{"formula": "amorphous SiO2 surface with an OH density of 4.1 nm⁻²", "case": "reaction O-H* + Ti(NMe2)4 → O-Ti(NMe2)3* + HNMe2 (Ti(NMe2)4 = tetrakis(dimethylamido)titanium) at a full inhibitor layer of acetic acid (bound by AcOH + OH* → C2H3O2* + H2O; 3.4 per nm²), 1.45 nm² cell, gas at 10 Pa", "xc": "transition-state theory on ωB97M-V//r2SCAN+rVV10", "remark": "not checked against measurements; from a constrained structure, not a true saddle; one patch of a glass that a learned potential made; the slab has a lower form; with estimated vibrations", "log10 of the rate constant of the reaction from the adsorbed state in s⁻¹ (250 °C)": 0.4}